Simulation summary

We ran RPBE//rev-vdW-DF2 on the CH2CHCH* → CHCHCH* + H* step on a η2-CuAl(001) slab with Al/Cu termination, Miller indices referred to axes b < c < a and found that its forward barrier Ea,fwd, referenced to the adsorbed reactant is 1.19 eV.
When a single Zn vacancy at a mixed ⟨c+a⟩ TD in ZnO (zinc oxide) (P6_3mc) (1/3⟨11-23⟩(1-100) slip system, dislocation line along [0001], lowest-energy core configuration found, 1 defect per 10.4 Å of dislocation length) is calculated with HSE06 on r2SCAN geometries (remark: the same calculation in r2SCAN missed its lab check in Si; may not be converged with the cell's size), the defect–dislocation interaction energy at EF = Eg/2 above the VBM, attraction counted as positive, charge 0 at the core and -2 in bulk is 3.03 eV, the dislocation binding energy of the defect with charge 0, positive if attractive is 3.99 eV, the dislocation binding energy of the defect with charge -1, positive if attractive is 2.79 eV and the dislocation binding energy of the defect with charge -2, positive if attractive is 2.10 eV.
When Rh on Hf's site in HfZrO4 (Pc) (net spin 1 μB at charge -4 and 0 μB at charge -5, in a metastable form at charge -5) is calculated with HISS (remark: it has rearranged away from the named sites; one charge is never the lowest (negative U)), the mass-weighted displacement ΔQ between charge states -4 and -5 is 3.60 amu^½ Å and the max. atomic displacement, -4/-5 is 0.25 Å.
We ran RPBE ΔSCF on r2SCAN+rVV10 geometries on a Co atom (in C11H10Co2O5; bonded to 5 C and Co, and to Ti of the surface) of the adsorbed product of the step CCTBA → CO* + C11H10Co2O5* (CCTBA dissociates at its Co-C bond) on pristine TiN (100) facet (adsorption density 0.86 nm⁻²) (remark: its lab check passed, but had no case like this; its calibration, in a metal, may not carry over; the product may have lower forms; less sure for a transition metal in a compound) and found that its Co 2p3/2 core-level binding energy relative to EF (calibrated against one experimental peak) is 780.03 eV.
We ran r2SCAN+rVV10 on the etch step (*As)2(*AsBr)GaBr → the surface without it + GaBr(g) (GaBr leaving; once the site has reacted with 1 Br2) on clean (110) facet of GaAs (cell area 1.35 nm²) (remark: a structure isn't fully relaxed; it's only for a move to another site; the saddle may be that of another motion) and found that its ZPE correction to the activation barrier is -0.05 eV.
When gaseous Si(allyl)H3 (name: (allyl)silane) is calculated with binary-encounter-Bethe (BEB) theory on G0W0 levels//ωB97X-D3(BJ) (remark: not checked against measurements), the Maxwellian-averaged ionization rate coefficient at an electron temperature of 2 eV is 2.8e-16 m³/s, the Maxwellian-averaged ionization rate coefficient at an electron temperature of 3 eV is 2.5e-15 m³/s, the Maxwellian-averaged ionization rate coefficient at an electron temperature of 5 eV is 1.7e-14 m³/s and the Maxwellian-averaged ionization rate coefficient at an electron temperature of 10 eV is 8.9e-14 m³/s.
When zinc diffusion by exchange with a vacancy in TiSi (titanium silicide) (Pnma) (replacing silicon, paired with a silicon vacancy, with b < c < a) is calculated with RPBE on r2SCAN geometries (remark: the same calculation in r2SCAN missed its lab check), the activation energy for diffusion with a frozen-in vacancy concentration is 2.78 eV.
When Zn2SnO4 (P4122) with Mo on 12.5% of the Sn sites (1.5×10²¹ cm⁻³) (periodic array of neutral dopants, at the undoped r2SCAN lattice, no spin-orbit coupling) is calculated with r2SCAN (remark: not checked against measurements), the computed band centre of the majority-spin Mo d impurity band in the band gap above the VBM is 1.79 eV, the computed bottom of the majority-spin molybdenum d band inside the band gap above the valence-band edge is 1.68 eV, the computed top of the majority-spin Mo d level in the gap above the valence band edge is 1.89 eV, the majority-spin in-gap Mo d level occupation is 100 % and the Mo contribution to the Mo d level within the band gap, majority-spin channel is 73 %.
When the IrCl(CO)3* → IrCl(CO)2* + CO* step on a mixed Al/Ir-terminated IrAl(110) slab carrying 5.9 co-adsorbed Cl per nm² (supercell area of 1.02 nm²) is calculated with rev-vdW-DF2 (remark: this method missed its lab check on clean surfaces' barriers; the surface itself rearranges; the layer rearranges into a higher form than its reference, and a lower one may exist; further bonds break past the saddle), the saddle-point energy with respect to the gaseous reactant is -1.73 eV and the ΔETS relative to the clean surface (gas-phase reference for both) is 1.21 eV.
We ran PBEsol on the point defect Ge_Zr in monoclinic ZrO2 (charge state q = 0) and found that its minimum germanium–oxygen separation r_min is 1.88 Å, its radial force constant of the shortest Ge–O pair is 7.6 eV/Å², its d(Ge–O) for the 2nd closest O atom is 1.92 Å, its Ge–O stretching force constant for the 2nd nearest O atom is 4.4 eV/Å², its Ge–O distance (3rd nearest O atom) is 1.94 Å and its spring constant for stretching between germanium and the 3rd closest oxygen atom is 4.9 eV/Å².
When the (Al_Ge–Y_Ge) defect complex in α-quartz GeO2 (P3_121) (most stable geometry for each charge state) is calculated with HSEsol (remark: the supercell may bias an open shell's anisotropy; not checked against measurements), the dΔE_f/dε for (001) in-plane biaxial strain (positive in tension), q = -1, εF = 0 at the VBM is -97 meV/%, the dE_f/dε for uniaxial stress ∥ [100] (ε > 0 in tension, q = -1, EF = E_VBM, min. over orientations) is -63 meV/% and the strain coefficient of the formation energy (tension positive) for uniaxial loading along [100] with free lateral relaxation, most positive over orientations, charge -1, Fermi level at EV is -4 meV/%.
We ran r2SCAN+rVV10 on supported Pd_5 on the bare CoSi2(111) surface terminated by the Si-Co-Si trilayer (lowest total energy among the structures sampled, no cluster-surface reaction) (remark: this method missed its lab check; a larger cell may hold a lower, longer shape; this method wrongly makes the bulk metal magnetic) and found that its formation energy per atom relative to the bulk metal is -0.57 eV.